{"compound": "Sr2ZnPAs", "space_group": "Cmc21, #36", "system": "P = 4 GPa", "method": "HSE", "calculated minimum direct band gap [eV]": 1.442, "median optical excitation energy [eV]": 4.427}
{"compound": "Li8SF6", "space_group": "R-3, #148", "method": "HSE12s", "calculated minimum direct band gap [eV]": 6.570}
{"compound": "W2MoSe6", "space_group": "P-6m2, #187", "system": "-1.5% (0001) biaxial strain", "method": "evGW0@r2SCAN", "calculated minimum direct band gap [eV]": 2.223}
{"compound": "MgSnF6", "space_group": "R-3, #148", "system": "P = 10 GPa", "method": "GGA-PBEsol", "calculated minimum direct band gap [eV]": 5.373}